DFT results

Q: What does LC-ωPBE-D3(BJ)/SMD//B3LYP-D4 give for the attack of aqueous HF2⁻, accompanied by NH4⁺, that breaks the Ge–Ge bond of the Ge cluster model GeH2(OH)-GeH3 (direct mechanism with no adduct intermediate, 3 additional explicit waters, preformed etchant complex at 1 mol/L) (remark: this method missed its lab check)?
A: The Gibbs free energy of the reactant complex relative to the separated reactants at 25 °C is 22.5 kJ/mol, the Gibbs energy of the first transition state relative to the separated reactants, Ge-F forms, Ge-Ge breaks and 2 H transfers, 25 °C is 148.5 kJ/mol, the ΔG(INT) relative to isolated reactants (bond cleaved, new group on central atom, T = 25 °C) is 140.3 kJ/mol, the G(TS2) − G(separated reactants) for H transfer at 25 °C is 133.0 kJ/mol and the G_rel of the product complex (25 °C, reference: infinitely separated reactants) is 2.6 kJ/mol.

Q: What does r²SCAN give for a Zn atom (bonded to 4 O; 3.44 Å from the defect) at an O vacancy holding two H (charge 0; as two H on metals; the missing O was bonded to 2 In and 2 Zn; nearest metals Zn at 1.8 Å, In at 2.2 Å, In at 2.4 Å, Zn at 2.6 Å and Ga at 3.3 Å) in amorphous InGaZnO_x (In/Ga/Zn molar ratio 1/1/2) (remark: not checked against measurements; a learned potential made the glass; with the core hole its sign may differ)?
A: The initial-state chemical shift of the Zn 1s binding energy from its mean in the defect-free film is 0.23 eV and the defect-induced initial-state shift in the Zn 1s binding energy of the same atom is 0.03 eV.